{"compound": "OCH3-functionalized α-cristobalite SiO2(101) (4.9 groups/nm²)", "system": "C atom (in CO; bonded to O, and to O and C of the surface) of reacted CO (turned into C2H3O (with CH3 from the slab, on O)), adsorbed at an areal density of 0.61/nm²", "method": "r2SCAN ΔSCF on r2SCAN+rVV10 geometries", "remark": "its lab check passed, but had no case like this; other products may be lower; less sure, as electrons probably drifted into a level that the hole pulls down", "E_B(C 1s) (adsorbate-free surface E_vac = 0, calibrated to one experimental line) [eV]": 293.77}
{"compound": "corundum (Al2O3)", "system": "Ge_{Al}–La_{Al}, charge 0, spin 1/2, about C1 symmetry, nucleus: Al with 6 O at 1.80 to 2.01 Å, 3.03 Å from the atom with the most spin", "method": "PBEsol on HSE06 geometries", "remark": "this charge is never the stable one; the isotropic part lacks core polarization", "²⁷Al isotropic hyperfine coupling constant [MHz]": -3.41, "b(²⁷Al) = (A_∥ − A_iso)/2 [MHz]": 0.44}
{"compound": "4H-SiC", "space_group": "P63mc", "system": "Be on Si's site next to F on C's site, 4H polytype, charge 0, spin 1/2, on the hexagonal site of Si and the quasi-cubic site of C, about C1 symmetry, nucleus: Si with 3 C at 1.85 to 1.86 Å, with the most spin", "method": "r2SCAN on HSE06 geometries", "remark": "this charge is never the stable one; the isotropic part lacks core polarization", "²⁹Si Fermi contact term [MHz]": -364, "b(²⁹Si) (A∥ = a + 2b) [MHz]": -62.6}
{"compound": "amorphous-phase In2O3", "system": "O atom (of those within 4 Å) whose 1s level changes most at an O vacancy (charge +2)", "method": "LAK with a full core hole on r2SCAN geometries", "remark": "such values missed their lab check; a learned potential made the glass; some sites aren't minima in HSE06; some sites include a lasting rearrangement of the glass", "site-averaged O K-edge onset shift ΔE_onset (29 sites, relative to the same atom in the defect-free cell) [eV]": -0.23, "O K-edge absorption onset shift relative to the same atom without the defect, minimum over 29 sites [eV]": -0.85, "displacement of the oxygen K-edge absorption threshold energy from the same atom's defect-free value, maximum over 29 sites [eV]": 0.22, "1σ spread in the O K-edge onset shift across 29 sites [eV]": 0.29, "average defect-induced shift in the absorption onset of the O K edge, same atom with and without the defect, for the 17 absorbing sites bonded to 3 In [eV]": -0.22, "average defect-induced shift in the absorption onset of the O K edge, same atom with and without the defect, for the 11 absorbing sites bonded to 4 In [eV]": -0.27}
{"compound": "InSb (F-43m) at a substitutional Sn doping level of 4.5×10²⁰ cm⁻³ (Sb-site dopant fraction x = 3.12%)", "system": "neutral dopants in a periodic supercell, lattice constants fixed at the undoped r2SCAN+rVV10 values, without SOC", "method": "HSE06 on r2SCAN geometries", "remark": "not checked against measurements", "hole–dopant scattering potential (rms matrix element × cell volume) for states 0.48 Å⁻¹ apart and 0.25 eV from the band edge [eV Å³]": 93}
{"compound": "reaction Al(CH3CH(CH2)CH3)3(g) + Ru(C6H6)(chd)(g) → RuAl(s) + 2 C6H6(g) + 3 CH3C(CH2)CH3(g) + 5/2 H2(g)", "system": "chd: 1,3-cyclohexadiene", "method": "CCSD(T) with measured sublimation enthalpies and rev-vdW-DF2's formation energy of the solid", "enthalpy of reaction at 298 K [eV]": -0.19}
{"compound": "H interstitial close to the Ge(001)/Al2O3 interface", "system": "0.3 Å into the Ge from interface 2, the lower (001) face of Ge against Al2O3, bonded to 1 O at charge +1, bonded to 1 O at charge -1", "method": "TASK", "remark": "one site in one model; the H stays a proton, with its electrons on the stack's own atoms; its depth differs with its charge; the same calculation in HSE06 missed its lab check", "(+1/-1) charge transition level above the Ge VBM [eV]": 0.19}
{"compound": "Fe_In + H near the interface of amorphous HfO2 on amorphous In2O3", "system": "in the amorphous In2O3, 3.0 Å away from interface 1", "method": "HSE", "remark": "one site in one model", "net spin magnetic moment in charge state +1 [Bohr magnetons]": 5, "maximum Hirshfeld spin moment on a single atom (Fe), charge state +1 [Bohr magnetons]": 4.23}
{"compound": "a single Cu adatom on Al(111) with Ge in a quarter of its top layer", "method": "RPBE", "remark": "not checked against measurements; the adatom is metastable, as it's lower once it enters or rearranges the surface; the added element's arrangement is assumed", "adatom–substrate atom exchange barrier [eV]": 0.131}
{"compound": "amorphous In-Ga oxide (In:Ga = 1:2)", "system": "O atom (bonded to 1 In and 2 Ga; 3.74 Å from the defect) at interstitial H (charge -1; as H on metal; nearest metals Ga at 1.7 Å, In at 1.9 Å, In at 2.4 Å, Ga at 2.9 Å and Ga at 3.4 Å)", "method": "LAK on r2SCAN geometries", "remark": "such values missed their lab check; a learned potential made the glass; usually not the lowest form at this charge", "¹⁷O C_Q [MHz]": -4.55}
{"compound": "bare m-HfO2(001) surface", "system": "ordered monolayer of the phosphonic acid C6H2F5O3P (R-PO(OH)2 → RPO3H* + H*, R = pentafluorophenyl, H* on a surface anion), Γ = 3.79 molecules nm⁻², 2/cell", "method": "optB88-vdW on rev-vdW-DF2 geometries", "remark": "not checked against measurements; the surface may rebuild to a lower form; protons moved, so the layer isn't quite the equation's product; includes a rearrangement of the surface", "energy change per molecule on reaction of the gas with the uncoated surface (negative if energy is released) [eV]": -3.89}
{"compound": "interstitial hydrogen in amorphous indium tin oxide (In:Sn = 5:1)", "system": "realization no. 2 of the 155-atom cell", "method": "HSE06 (relaxed in HSE06)", "remark": "a learned potential made the glass; the activation energy is too high, to judge by measurements on In-Ga-Zn oxides", "long-range migration enthalpy E_m from the ground-state site, q = +1 [eV]": 1.43}
{"compound": "clean (10-10) face of beta-Si3N4", "system": "etch step SF6(g) → F (on 1 Si) + SF5 (near the surface, with no covalent bond to it), with the surface's N-Si and N-Si parted (SF6 breaking its S-F bond), lateral cell size: 1.32 nm²", "method": "r2SCAN+rVV10", "remark": "charges from the smooth valence density", "Bader charge summed over all atoms from the incoming gas in the adsorbed-product configuration [e]": -0.88}
{"compound": "vacuum-separated ZrO2 (001) slab containing 6 cation planes and constructed from the antipolar orthorhombic structure (space group Pbca)", "system": "Miller indices referred to a 10.1 × 5.3 × 5.1 Å cell, NH substituted for O, 2 per 53 Å² surface cell on each side", "method": "r2SCAN+rVV10", "remark": "not checked against measurements; sensitive to the arrangement of H; the k-mesh can miss a band edge", "ionisation energy (mean of both faces) [eV]": 6.50, "electron affinity referenced to the mean vacuum level of the two surfaces [eV]": 2.81, "computed bandgap energy (counting any surface states) [eV]": 3.69}
{"compound": "the reactant complex of the gas-phase reaction MoH2Cp2 + Si(OOH)(OSiH3)3 → MoH(OOSi(OSiH3)3)Cp2 + H2", "system": "singlet; second reactant: a molecular model of a hydroperoxide; surface modeled: silica", "method": "ωB97X-D3(BJ)", "S_rel (298 K, 1 bar, separated reactants as zero) [J/(mol K)]": -193.4, "total Hirshfeld charge of the reactant 1 fragment [e]": 0.15}
{"compound": "Al diffusion along the (20-21)[1-210] symmetric tilt grain boundary in hcp Ru", "method": "GGA-PBEsol", "remark": "the same calculation in r2SCAN missed its lab check", "migration energy of the Al–vacancy pair on Ru sites along [1-210] [eV]": 1.25, "migration energy of the Al–vacancy pair on Ru sites along [10-1-4] [eV]": 2.81}
{"compound": "HfO2 on In-terminated InAs(001)", "system": "O atom (bonded to 1 Si at 1.68 Å and 2 Hf at 2.15 to 2.40 Å; bonded to the added Si; 1.3 Å into the amorphous HfO2 from the interface) at an In dangling bond (backed by two As and one O) with Si in place of the In (charge +1; spin moment 1 μB; 0.1 Å into the InAs from the interface) in a stack", "method": "HSE06 ΔSCF", "remark": "atoms' shifts narrowly missed their lab check; one small model of the interface; the mean of any spin-split line", "E_B − ⟨E_B⟩ for O 1s (average taken inside the amorphous HfO2 without the defect) [eV]": 0.65}
{"compound": "step CHCHCHC* → CHCHC* + CH* on the θ phase of CuAl2, (101) facet, Al/Cu-terminated", "method": "harmonic transition-state theory on rev-vdW-DF2", "remark": "this method missed its lab check on barriers", "log10(k_1/s⁻¹), forward step, T = 200 °C": -1.9, "log10(k_1/s⁻¹), forward step, T = 300 °C": 0.7, "log10(k_1/s⁻¹), forward step, T = 400 °C": 2.5, "log10 of the reverse reaction rate per site in s⁻¹ at unit coverages and 300 °C": 3.1}
{"compound": "atomic Br adsorbed on Si-terminated tetragonal WSi2(112) precovered with 6.4 Br per nm²", "system": "1.24 nm² cell", "method": "RPBE//rev-vdW-DF2", "remark": "the same calculation in rev-vdW-DF2 missed its lab check on clean surfaces; the surface itself rearranges; the layer rearranges into a higher form than its reference, and a lower one may exist; the layer has a lower arrangement that the search missed", "ΔE_ads (negative for stable adsorption) [eV]": -1.80, "weakening of adsorption relative to the clean surface (positive if weaker) [eV]": 1.12}
{"compound": "the aqueous cleavage of the Si-O bond of Si(OSiH3)2(OH)-OH (a cluster model of SiO2) by HF with H3PO4", "system": "3 further explicit waters, etchant at 1 mol/L, its parts already together, associative path", "method": "ωB97M-V/SMD//B3LYP-D4", "remark": "this method missed its lab check", "electronic energy of the post-reaction complex with respect to the separated reactants [kJ/mol]": -62.4}
{"compound": "amorphous Ga-Zn mixed oxide with a molar Ga-to-Zn ratio of 5:1", "system": "O atom (bonded to 3 Ga and 1 Zn; to 2 Ga and 1 Zn without the defect; 2.95 Å from the defect) at interstitial H (charge -1; as a hydroxyl; nearest metals Ga at 2.5 Å, Ga at 2.5 Å, Ga at 2.5 Å, Zn at 2.6 Å and Ga at 3.2 Å)", "method": "HSE06 on r2SCAN geometries", "remark": "such values missed their lab check; a learned potential made the glass; metals trap two of the electrons", "¹⁷O C_Q [MHz]": -2.79}
{"compound": "Rh", "space_group": "Fm-3m, cubic", "system": "pair of substitutional copper (replacing rhodium) and interstitial nitrogen atoms, supercell with 108 lattice sites", "method": "RPBE on rescaled r2SCAN geometries", "remark": "not checked against measurements; only an order of magnitude, with no vibrational entropy", "common logarithm of the equilibrium pair formation constant at 100 °C (pairs over the product of unbound solutes, each normalised per host atom, at infinite dilution)": 3.3, "common logarithm of the equilibrium pair formation constant at 400 °C (pairs over the product of unbound solutes, each normalised per host atom, at infinite dilution)": 2.4}
{"compound": "clean GaN(10-10) surface", "system": "surface Ga atom (bonded to 3 N, and to Cl of the adsorbate; 0.2 Å below the adsorbate-free surface's top heavy atom; one of 2 alike) beside reacted SiHCl3 (split into Cl2HSi (on Ga and N) and Cl (on Ga)), adsorbed at an areal density of 1.01/nm²", "method": "r2SCAN on r2SCAN+rVV10 geometries", "remark": "other products may be lower", "Q_Bader of Ga (ground state) [e]": 1.57, "Bader charge on core-ionised Ga, counting the hole's positive charge [e]": 1.88, "spread of the Ga 2p3/2 initial-state shifts across like atoms (highest minus lowest) [eV]": 0.30}
{"compound": "In-adatom-stabilized clean InN(0001)-(2×2) surface", "system": "reaction C3H8(g) → CH(CH3)2* + H* (dissociative adsorption; CH(CH3)2 goes to the In adatom and H to the In rest atom) at an adatom and the nearest rest atom (bare In and bare In), 1.30 nm² simulation cell", "method": "rev-vdW-DF2//r2SCAN+rVV10", "remark": "r2SCAN+rVV10 missed its lab check on barriers; the path was followed in a higher electronic state", "reverse activation barrier E_a(rev) [eV]": 1.32}
{"compound": "Fe adatom on free-standing 1H-MoSe2 monolayer with a MoSe_6 vacancy, one Mo removed with all six nearest Se", "method": "rev-vdW-DF2 on r2SCAN+rVV10 geometries", "remark": "not checked against measurements; the empty opening is metastable; assumes that the spin changes freely; leaving the opening costs more; a lower state that displaces an atom of the sheet isn't counted", "E_b for penetration through the sheet, from the most stable site [eV]": 0.51}
{"compound": "beta-Ga2O3", "space_group": "C2/m, monoclinic", "system": "Au_{Ga}, Ga site, CN = 6 (O), d_avg = 2.00 Å, M = 0 μB (q = 0), 1 μB (q = -1)", "method": "HSE", "transition level ε(-/0) measured from the VBM [eV]": 3.22, "transition level ε(-/0) measured down from the CBM [eV]": 0.99}
{"compound": "HfSiO4", "space_group": "I41/amd, tetragonal", "system": "Ti_{Hf}, charge +1, spin 1/2, about C1 symmetry, nucleus: O with 1 Si at 1.65 Å, 1 Ti at 2.08 Å and 1 Hf at 2.32 Å, 2.63 Å from the atom with the most spin", "method": "r2SCAN on HSE06 geometries", "¹⁷O quadrupole coupling constant [MHz]": 3.89, "spin density integrated over the atom's Voronoi cell [electrons]": 0.028}
{"compound": "Pt(001)/P4mm-BaTiO3(001)/Pt(001) junction in short circuit", "system": "17-cation-plane film with BaO terminations, biaxial in-plane strain -3%, fcc Pt matched to the film lattice, sharp interfaces, single domain, planes counted along the polarization direction", "method": "r2SCAN+rVV10", "remark": "not checked against measurements", "mean net Bader charge on the cations of cation layer 1 [e]": 1.52, "mean net Bader charge on the cations of cation layer 2 [e]": 2.25, "mean net Bader charge on the cations of cation layer 3 [e]": 1.56, "mean net Bader charge on the cations of cation layer 4 [e]": 2.26, "mean net Bader charge on the cations of cation layer 5 [e]": 1.56, "mean net Bader charge on the cations of cation layer 6 [e]": 2.26}
{"compound": "bare anatase TiO2(101)", "system": "surface Ti atom (bonded to H and 5 O; 0.7 Å below the adsorbate-free surface's top heavy atom) beside the adsorbed product of the step SiH3* → SiH2* + H* (earlier: SiH3(NiPr2) dissociates at its bond to NiPr2), coverage 0.86 per nm²", "method": "r2SCAN on r2SCAN+rVV10 geometries", "remark": "the product may have lower forms; less sure, as electrons probably drifted into a level that the hole pulls down", "Bader charge on core-ionised Ti, counting the hole's positive charge [e]": 1.93}
{"compound": "ZrSiO4", "space_group": "I41/amd, tetragonal", "system": "C_{Si}, Δμ_i = 0 for all elements, relative to the elemental phases", "method": "r2SCAN with HSE06 band edges", "remark": "not checked against measurements", "E_form (E_F at midgap) [eV]": 6.34, "favoured charge state with the Fermi energy at the middle of the band gap [e]": 0.00}
{"compound": "W in place of one N atom in the top plane of the TiN(100) surface", "system": "W relaxes off the site", "method": "rev-vdW-DF2", "perpendicular height of tungsten measured from the outermost atoms of the clean surface [Å]": 1.12, "off-site displacement of W [Å]": 1.12, "minimum W–Ti interatomic distance [Å]": 2.50, "W Bader charge [e]": -0.99, "max. host atom displacement [Å]": 0.08}
{"compound": "pristine (111) facet of Ag", "system": "ordered monolayer of the alcohol C12H26O (R-OH → RO* + ½ H2, R = dodecyl), Γ = 4.63 molecules nm⁻², 1/cell", "method": "r2SCAN+rVV10 on rev-vdW-DF2 geometries", "remark": "not checked against measurements", "energy change per molecule on reaction of the gas with the uncoated surface (negative if energy is released) [eV]": -0.89, "substrate workfunction (WF) before SAM deposition [eV]": 4.53}